Computed values

Crystal; Symmetry; Method; Volume [Å³/atom]
RuRh2Ga3 intermetallic; P4/mmm; r²SCAN; 14
Zr2CrWN4 (zirconium chromium tungsten nitride); C2/m; GGA-PBEsol; 10